Simulation summary

Task: estimate the DFT (PBEsol) result for the band of the skeletal bend at Si bonded to two C, N and O (mixed with the skeletal bend at Hf bonded to N and six O; the lower in wavenumber of 2 such; one mode per cell) at the reacting site after the step SiMe2(NMe2)2 → SiMe2(NMe2)* + NMe2* on pristine m-HfO₂(-111) surface (cell covering 1.3 square nanometres) (remark: such values missed their lab check in r2SCAN+rVV10; the product may have lower forms; less sure, as it couples to atoms that were held).
Answer: harmonic wavenumber 357 cm^-1

Task: estimate the r2SCAN+rVV10 result for the band of the rock of CH3 bonded to Si (the highest in wavenumber of 3 such; 3 modes per cell) at the reacting site after the step N-H* + SiMe3(NMe2) → N-SiMe3* + HNMe2 on GaN(10-10), with one NH2 on each top Ga and one H on each top N (1.0 nm² cell) (remark: the product may have lower forms).
Answer: intensity-weighted centroid of the harmonic frequencies 836 cm^-1 and harmonic vibrational frequency upon H-to-D isotopic substitution 710 cm^-1

Q: What does DFT (PBEsol) give for the band of the symmetric C-H stretch of CH3 bonded to N (one mode per cell) at the reacting site after the step O-HfCl3* + MeNH2 → O-HfCl2(NHMe)* + HCl (earlier: HfCl4 binds at O-H and loses Cl as HCl) on alpha-cristobalite SiO₂ (101) surface carrying 4.9 × 10¹⁴ single silanols/cm² (cell covering 1.6 square nanometres) (remark: such values missed their lab check in r2SCAN+rVV10; another conformer than in r2SCAN+rVV10; the product may have lower forms)?
A: The harmonic wavenumber is 2938 cm^-1.

Task: estimate the r2SCAN meta-GGA result for F on O's site next to P on Si's site in HfSiO4 (I41/amd) (charge -4, C1 symmetry, local vibrational mode: the 2nd highest of 3, mostly of atoms other than the defect's P and F, in a phonon gap) (remark: its lab check passed, but had no case like this; may lie within the host's longitudinal optical band).
Answer: harmonic wavenumber 707 cm^-1

Task: estimate the rev-vdW-DF2 result for the band of the bend of CH bonded to two C and Ru (the 2nd highest in wavenumber of 6 such; one mode per cell) at the reacting site after the step RuCp2 → Ru(C5H5)* + C5H5* on adsorbate-free Rh(111) (cell covering 1.0 square nanometres) (remark: such values missed their lab check in r2SCAN+rVV10; the product may have lower forms).
Answer: harmonic wavenumber 1237 cm^-1

Q: What does DFT (PBEsol) give for the band of the Mo-N stretch of N bonded to Mo and Si (mixed with the Si-N stretch of N bonded to Mo and Si; twist of NH2 bonded to two Si; one mode per cell) at the reacting site after the step N-H* + MoF6 → N-MoF5* + HF on (0001) face of beta-Si₃N₄ carrying 6.0 NH₂ sites and 6.0 NH sites per nm² (cell covering 1.5 square nanometres) (remark: such values missed their lab check in r2SCAN+rVV10; other bonds also changed, which the equation doesn't show; the product may have lower forms)?
A: The harmonic wavenumber is 1071 cm^-1.

Q: What does DFT (PBEsol) give for the band of the symmetric Si-Cl stretch of Cl bonded to Si (mixed with the skeletal bend at Si bonded to two Cl, O and Si; the 3rd highest in wavenumber of 3 such; one mode per cell) at the reacting site before the step O-H* + O-Si(SiCl3)Cl2* → (O)2Si(SiCl3)Cl* + HCl (earlier: Si2Cl6 binds at O-H and loses Cl as HCl; SiCl3 = trichlorosilyl) on a-InGaZnO₄ (6.9 OH/nm²) (cell covering 1.2 square nanometres) (remark: such values missed their lab check in r2SCAN+rVV10; one small patch, and a learned potential made the glass)?
A: The harmonic wavenumber is 343 cm^-1.

Task: estimate the DFT (PBEsol) result for the band of the Hf-O stretch of O bonded to Hf and three Mg (mixed with the Mg-O stretch of O bonded to Hf and three Mg; skeletal bend at Mg bonded to six O; one mode per cell) at the reacting site after the step O-H* + HfCl4 → O-HfCl3* + HCl on (111) surface of MgO, hydroxylated with 13.1 bridging OH per nm² (cell covering 0.9 square nanometres) (remark: such values missed their lab check in r2SCAN+rVV10; the product may have lower forms).
Answer: harmonic wavenumber 705 cm^-1